DFT results

| formula | symmetry | system | method | result |
|---|---|---|---|---|
| cubic Ti3W(111) slab | Fm-3m, cubic | outermost layer a half layer of Ti, subsurface Ti and W | r²SCAN | change in distance of the outermost Ti atoms from the slab midplane on relaxation -0.34 Å |
| monoclinic IrO6PtSr2(31-1) slab | C2/m, monoclinic | outermost layer O, subsurface O, O and Sr | r²SCAN | surface energy 0.95 J m⁻² |